DFT results

- CoPd5Ni6 [Pmm2]: PBEsol lattice constant a 2.618 Å, lattice constant b 4.204 Å, lattice constant c 13.45 Å, density 10.58 g/cm³, mean distance to the nearest neighbour 2.502 Å
- Sc2W [I4/mmm]: PET-MAD-S 1.6 (machine-learned potential) (remark: doubtful: the cell is unstable against strain in DFT) elastic constant C11 66.88 GPa, elastic constant C12 107.5 GPa, elastic constant C13 58.12 GPa, elastic constant C33 104.0 GPa, elastic constant C44 44.55 GPa
- Ta2ReS6 [Cm]: rVV10 (remark: without LO-TO splitting) highest zone-center phonon 383 cm-1
- PbMgSn3Se2Te3 [Amm2]: PBEsol calculated band gap 0.0 eV